Calculated properties

## Si (silicon), C–N defect pair (C_i–N_Si), charge -1, C1 symmetry, local vibrational mode: the 3rd highest of 5
DFT (r2SCAN) results
mode kinetic energy fraction on the defect C: 0.74
fractional contribution to the mode kinetic energy from a Si neighbour 1.75 Å away from the N of the defect: 0.07
mode kinetic energy fraction on the defect N: 0.07
fractional contribution to the mode kinetic energy from a Si neighbour 1.96 Å away from the C of the defect: 0.06
fractional contribution to the mode kinetic energy from a Si neighbour 2.00 Å away from the C of the defect: 0.02
angular deviation from ⟨110⟩ of the motion of the carbon atom in the defect: 19 degrees

## 4H-silicon carbide, C–Al defect pair (C_i–Al_Si), 4H polytype, charge 0, Cs symmetry, local vibrational mode: the 2nd highest of 2, in a phonon gap
DFT (r2SCAN) results
fraction of the mode's kinetic energy on one C atom 1.29 Å from the defect C atom: 0.22
mode kinetic energy fraction on the defect C: 0.21
fraction of the mode's kinetic energy on a nearby Si atom: 0.14
fractional contribution to the mode kinetic energy from a Si neighbour 1.79 Å away from the C of the defect: 0.14
fractional contribution to the mode kinetic energy from a Si neighbour 1.98 Å away from the C of the defect: 0.04
polar angle θ of the displacement relative to c (defect C): 44 degrees

## monoclinic hafnium oxide, interstitial C (C_i), charge +1, C1 symmetry, local vibrational mode: the 2nd highest of 2, an asymmetric O-C-O stretch
DFT (r2SCAN) results
mode kinetic energy fraction on the defect C: 0.57
modal KE fraction (O neighbour, 1.43 Å from defect C): 0.17
modal KE fraction (O neighbour, 1.42 Å from defect C): 0.12

## beta-silicon nitride (space group P6_3/m), N on the Si site (N_Si), charge -2, C1 symmetry, local vibrational mode: the only one found about its light atoms, mainly a stretch of N-N, in a phonon gap
DFT (r2SCAN) results
remark: the defect has a further local mode, which wasn't calculated
modal KE fraction (N neighbor, 1.44 Å from defect N): 0.28
mode kinetic energy fraction on the defect N: 0.24
squared amplitude of the normalized mass-weighted eigenvector on a nearby Si atom (larger value of 2 such atoms): 0.07
mode kinetic energy fraction on the smaller contributor of 2 nearby Si atoms: 0.06
modal KE fraction (N neighbor, 1.45 Å from defect N): 0.02
polar angle θ of the displacement relative to c (defect N): 65 degrees

## InGaZnO4 (IGZO) (space group P2/m), O–Sn defect pair (O_i–Sn_In), Ga and Zn ordered in rows, charge +1, C1 symmetry, local vibrational mode: the only one, mainly a stretch of O-O
DFT (r2SCAN) results
remark: the structure may be metastable in r2SCAN
modal KE fraction (O neighbor, 1.44 Å from defect O): 0.54
mode kinetic energy fraction on the defect O: 0.45

## alpha-quartz SiO2 (space group P3221), B on Si's site next to a vacancy of O, charge +1, C1 symmetry, local vibrational mode: the 3rd highest of 4, in a phonon gap
DFT (r2SCAN) results
fractional contribution to the mode's kinetic energy from the larger contributor of 2 oxygen atoms 1.37 Å from the defect's boron: 0.27
modal KE fraction (nearby Si, maximum of 3 values): 0.26
mode kinetic energy fraction on the defect B: 0.16
fraction of the mode's kinetic energy on a nearby Si atom (2nd largest contribution among 3 such atoms): 0.10
modal KE fraction (O neighbour, 1.36 Å from defect B): 0.07
proportion of the vibrational mode's kinetic energy carried by an O neighbour 1.37 Å away from the B of the defect (lesser share of 2 such neighbours): 0.06

## GaN (gallium nitride), O–Be defect pair (O_N–Be_Ga), charge 0, C3v symmetry, local vibrational mode: the 4th highest of 4, shared by the defect's Be and O, in a phonon gap
DFT (r2SCAN) results
mode kinetic energy fraction on the defect Be: 0.45
mode kinetic energy fraction on the defect O: 0.21
fractional contribution to the mode's kinetic energy from the larger contributor of 2 nitrogen atoms 1.73 Å from the defect's beryllium: 0.05
proportion of the vibrational mode's kinetic energy carried by an N neighbour 1.73 Å away from the Be of the defect (lesser share of 2 such neighbours): 0.05
modal KE fraction (N neighbour, 1.74 Å from defect Be): 0.05
mode KE fraction on one Ga at 1.96 Å from defect O (max. of 3 values): 0.02